DFT results

MACE-MPA-0 (machine-learned potential) gives an Ag-on-Fe substitution (site 2 of 6) in MnFe9CoPt (space group P4mm, No. 99) (site fraction 1/18) a ΔE_sub of 1.52 eV.
HSE06 predicts that a neutral Ni antisite on the Ru site in Sc2RuNi (space group Fm-3m, No. 225) (32 atoms/cell) has a N(E) within ~0.4 eV of EF of 0.383 states/eV per atom.
PBEsol gives CsKZn2As2 (space group P-3m1, No. 164) a lowest optical phonon frequency at Γ (imaginary shown as negative) of 44.31 cm-1.
r2SCAN predicts that a neutral Cu-on-Hf antisite in Hf2FePdCu2Al2 (space group Pmm2) (32-atom cell, from the pure elements) has a formation enthalpy of 1.56 eV.
MS1 predicts that an Y-on-Hf substitution in scheelite-type HfGeO4 (site fraction 1/4) has a calculated max. energy gap near EF of 4.609 eV and a calculated E_LUMO − E_HOMO of 0.000 eV.
TASK gives the (10-10) surface of SrAu2Cu (space group R-3m) (7.7 Å film) a calculated band gap of 0.00 eV.
r2SCAN predicts that the (100) surface of InGa4Sb5 (space group Imm2) (8.8 Å film) has an electron affinity of 3.94 eV.
r2SCAN predicts that Ag substituting for Mg in CaMg2Co9 (space group C2/m) (1 in 6) has a ΔE_sub of 0.69 eV.
r2SCAN predicts that V4C2Si (space group Cmcm) has an a of 3.037 angstrom, a cell length b of 9.732 angstrom and a cell length c of 10.29 angstrom.
r²SCAN-L gives a neutral Sn vacancy in ZrSnTe4 (space group Imma) (24-atom cell) a N(E) within ~0.4 eV of EF of 0.628 states/eV per atom.
HISS gives Cr4AgZnTe5Se3 (space group Cm, No. 8) a calculated band gap of 0.00 eV.
PET-OMat-S (machine-learned potential) gives PtPS(001) (space group P213, No. 198) (11.6 Å thick layer) a surface energy γ of 0.22 J m-2.
PBEsol+DMFT gives O substituting for F in SrCrF4 (space group I4/mcm) (1 in 16) a largest long-lived d-shell local moment in the paramagnetic state of 3.928 μB and a largest instantaneous d-shell moment m_inst of 3.965 μB.
PET-OMAD-S (machine-learned potential) gives SrAu2AgGe (space group Imm2) an incompressibility of 76 GPa.
PBEsol predicts that MnFe2Co3Ni6 (space group P2/m) has a N(E) within ~0.4 eV of EF of 1.042 states/eV per atom, a spin polarization near EF of -11.42 % and a maximum local spin moment of 2.746 μB.
vdW-DF-cx gives Ba6Sr5CaMg4 (space group C2/m, No. 12) a N(E) within ~0.4 eV of EF of 1.115 states/eV per atom.
PET-MAD-S 1.6 (machine-learned potential) predicts that a neutral Sn interstitial in CaLaInSn (space group F-43m, No. 216) (32-atom supercell, referenced to the pure elements) has a formation enthalpy of 1.05 eV.
r2SCAN predicts that a neutral Zn antisite on the Al site in BaPdZnAl (space group R3m, No. 160) (32 atoms/cell) has a N(E) within ~0.4 eV of EF of 0.651 states/eV per atom.
PBEsol predicts that ScNbN2(11-20) (space group P63/mmc, No. 194) (4.6 Å thick layer) has an electron work function of 3.35 eV.
PET-MAD-S 1.6 (machine-learned potential) predicts that a neutral Pd interstitial in BaPdSn3 (space group I4mm, No. 107) (25-atom supercell, referenced to the pure elements) has a formation enthalpy of 0.03 eV.
HSE06 predicts that Cd2Zn3STe4(11-20) (space group R3m, No. 160) (6.5 Å thick layer) has an electron affinity of 3.40 eV.
MACE-MPA-0 (machine-learned potential) gives FePt2Ga (space group I4/mmm) a Voigt–Reuss–Hill shear modulus of 54.04 GPa, a Young's modulus (Voigt–Reuss–Hill average) of 147.5 GPa, an elastic stiffness coefficient c11 of 234.4 GPa, an elastic stiffness coefficient c12 of 159.0 GPa, an elastic stiffness coefficient c13 of 153.9 GPa and an elastic stiffness coefficient c33 of 227.4 GPa.
SCAN predicts that a Be-on-Si substitution in tetragonal FeSi2 (site fraction 1/16) (remark: doubtful: it includes the strain energy of another functional's geometry) has a ΔE_sub of -0.16 eV.
HISS+SOC gives MoNi4(101) (space group I4/m, No. 87) (6.0 Å thick layer) (remark: doubtful: it includes the strain energy of another functional's geometry) a surface energy γ of 3.04 J m-2.